First-principles data

* cubic CuYFr2Cl6 in Fm-3m, #225: r2SCAN+rVV10 maximum chlorine nuclear quadrupole resonance (NQR) frequency 6.76 MHz
* cubic AmNaFr2I6 in Fm-3m, #225: r2SCAN+rVV10 maximum iodine nuclear quadrupole resonance (NQR) frequency 61.5 MHz
* Ba2PdPtZn6 in Fm-3m: r2SCAN meta-GGA maximum zinc nuclear quadrupole resonance (NQR) frequency 12.4 MHz
* LiY3GeS7 in P63: r2SCAN meta-GGA maximum germanium nuclear quadrupole resonance (NQR) frequency 0.997 MHz
* cubic CuFr2AsBr6 in Fm-3m, #225: r2SCAN+rVV10 maximum bromine nuclear quadrupole resonance (NQR) frequency 148 MHz